Task: estimate the DFT-PBEsol result for the (100) surface of MgZnF4 (P-421m) (4.7 Å film).
Answer: surface energy σ 0.79 J m-2

Q: What does DFT-PBEsol give for a neutral Zr vacancy defect in tetragonal ZrHfO₄ (P4̄m2) (relative to the pure elements, supercell of 48 atoms)?
A: The E_form is 16.50 eV.

Task: estimate the optB88-vdW result for a neutral Ta vacancy defect in a sheet of TaS₂ (supercell of 36 atoms).
Answer: work function 5.40 eV

Task: estimate the DFT-PBEsol result for a neutral O vacancy defect (next to 3 Mg and 3 Zn) in monoclinic Zn₂Mg₃O₅ (C2/m) (supercell of 30 atoms).
Answer: average outward movement of the atoms coordinating the defect site -0.059 Å and maximum atomic displacement in the host lattice 0.262 Å

Q: What does DFT-PBE give for the (11-20) surface of Pb3S2Se (P-3m1) (4.3 Å film)?
A: The surface energy σ is 0.17 J m-2.

Q: What does SevenNet-0 (machine-learned potential) give for the (11-20) surface of rhombohedral LaAlO3 (R-3c) (5.4 Å film)?
A: The surface energy σ is 1.07 J m-2.

Task: estimate the DFT (r2SCAN) result for Zn substituting for In in AlIn (P4/mmm) (1 in 16) (remark: doubtful: the k-mesh, or the interpolation on it, may be too coarse).
Answer: lattice parameter a 3.066 Å, cell parameter along the c axis 4.429 Å and volumetric strain based on volume per atom -2.178 %

Q: What does PET-OMat-S (machine-learned potential) give for orthorhombic NiCoFe₂B₂ (Fmm2) (remark: without LO-TO splitting)?
A: The ω_max(Γ) is 530 cm^-1.

Q: What does HSE06@PBE give for the monoclinic GaInPAs (010) surface (Pm) (6.1 Å thick film)?
A: The EA is 4.44 eV.

Task: estimate the DFT-PBE result for a neutral H interstitial defect in zinc blende ZnS (in the zinc-rich limit, using a cell of 32 atoms).
Answer: E_form 2.40 eV

Q: What does HSE03 give for the chalcopyrite AlCuSe₂ (110) surface (5.9 Å thick film)?
A: The EA is 4.78 eV.

Task: estimate the DFT-PBE result for the orthorhombic MoW₂ (110) surface (Cmme) (6.4 Å thick film) (remark: doubtful: it includes the strain energy of another functional's geometry).
Answer: surface energy σ 3.41 J m-2

Q: What does DFT-PBE give for a La-on-Hf substitution (4-fold site) in orthorhombic TiHf₃O₈ (Fmm2) (on 1 of 6 sublattice sites)?
A: The total magnetic moment per cell is 0.983 μ_B and the largest single-site spin moment (m_max) is 0.083 μ_B.

Q: What does DFT-PBE give for a neutral O vacancy defect (2-fold site) in hexagonal TiBaSi₃O₉ (P6̄c2) (relative to the pure elements, supercell of 28 atoms) (remark: doubtful)?
A: The E_form is 5.52 eV.

Q: What does revPBE give for Se substituting for Bi (next to 2 La, 7 Li and 1 Y) in Li6LaYBi4 (P2/m) (1 in 8) (remark: doubtful: it includes the strain energy of another functional's geometry)?
A: The substitutional energy is -1.27 eV.

Task: estimate the DFT-PBEsol result for N substituting for O in rutile SnO2 (P42/mnm) (under +2% of biaxial strain in the (001) plane, 1 in 16).
Answer: lattice parameter a 4.857 Å, cell parameter along the c axis 3.194 Å, average nearest-neighbor distance at the 3-coordinate dopant site 2.118 Å and volumetric strain based on volume per atom 0.475 %

Q: What does r2SCAN+D3(BJ) give for a nanosheet of monoclinic AlInS₃ (Cm) (1-layer slab) (remark: doubtful)?
A: The EA is 5.16 eV.

Q: What does DFT-PBEsol give for the orthorhombic Nb₃CN₂ (010) surface (Amm2) (18.3 Å thick film)?
A: The work function is 4.16 eV.

Task: estimate the PET-OMat-S (machine-learned potential) result for a neutral Ta vacancy defect in gamma′-Co₃Ta (in the cobalt-rich limit, using a cell of 32 atoms).
Answer: E_form 3.24 eV

Task: estimate the HSE06@PBE result for orthorhombic B₃As₂Sb (Imm2).
Answer: calculated energy gap 1.42 eV

Task: estimate the PET-OMAD-S (machine-learned potential) result for a nanosheet of W₃SSe₅.
Answer: ΔH_f -0.63 eV atom⁻¹

Task: estimate the DFT-PBEsol result for a Pb-on-Li substitution in tetragonal LiH (I4/mmm) (-1% (001) epitaxial strain, dopant fraction 1/27) (remark: doubtful).
Answer: total magnetic moment per cell 0.217 μ_B and largest single-site spin moment (m_max) 0.039 μ_B

Q: What does DFT-PBEsol give for the orthorhombic NiCoSi₂ (010) surface (Pmn2₁) (15.5 Å thick film)?
A: The electronic density of states near the Fermi level (within about 0.2 eV) is 0.556 states/eV per atom.

Q: What does SevenNet-0 (machine-learned potential) give for Mg3NiC4 (Immm) (remark: doubtful: it relaxed to a cell whose proportions differ from the given one's by over 8%)?
A: The volume is 10.6 A^3/atom.

Q: What does HSE06@PBE give for InAl3Ga2N6 (Pm)?
A: The calculated energy gap is 2.99 eV.

Task: estimate the DFT (r2SCAN) result for Pt3S2Se4 (P3m1).
Answer: electronic density of states near the Fermi level (within about 0.4 eV) 0.136 states/eV per atom

Q: What does HSE06@PBE give for the monoclinic SnZnO₃ (001) surface (C2/m) (7.7 Å thick film)?
A: The ionization potential (IP) is 9.03 eV.

Q: What does DFT-PBEsol give for cubic Li₃Sr (Fm3̄m)?
A: The polycrystalline longitudinal elastic wave velocity v_l is 3.152 km/s, the transverse elastic wave velocity in the polycrystal is 0.982 km/s and the Debye temperature Θ_D from the average sound velocity is 107.7 K.

Q: What does r2SCAN+D3(BJ) give for trigonal Mo₂SSe₃ (P3̄m1)?
A: The lattice parameter a is 3.268 Å and the cell parameter along the c axis is 25.68 Å.

Q: What does DFT-PBE give for a neutral Ga vacancy defect (4-fold site) in trigonal AlGaNAs (P3m1) (supercell of 32 atoms)?
A: The electronic density of states near the Fermi level (within about 0.4 eV) is 0.141 states/eV per atom.

Task: estimate the DFT-PBEsol result for BiPd (P63/mmc).
Answer: electronic density of states near the Fermi level (within about 0.2 eV) 0.476 states/eV per atom

Q: What does DFT-PBE give for monoclinic AlScInYN₄ (Cm)?
A: The ΔH_f is -0.98 eV atom⁻¹.